According to HSEsol, ZnHg₂Te₃ (010) (space group #44) (20.6 Å slab) has an IP of 5.44 eV.

According to DFT (PBEsol), ZrHf₅N₆ (100) (space group #12) (14.5 Å slab) has an electronic DOS in a window of about ±0.2 eV centered on the Fermi energy of 0.359 states/eV per atom.

According to DFT (PBEsol), L10 PdNi has a direction-averaged resistivity scaling figure of merit (ρ0λ) of 4.448 10⁻¹⁶ Ω m², an in-plane ρλ product of 4.414 10⁻¹⁶ Ω m² and an out-of-plane (c-axis) ρλ product of 4.519 10⁻¹⁶ Ω m².

In experiments on Mg0.5Zn0.5O (alloy), the band gap is 4.5 eV (film). At the HSE06+D3(BJ) level, ordered Mg₀.₅Zn₀.₅O (112̄0) (space group #156) (4.9 Å slab) shows a computed E_gap of 3.76 eV.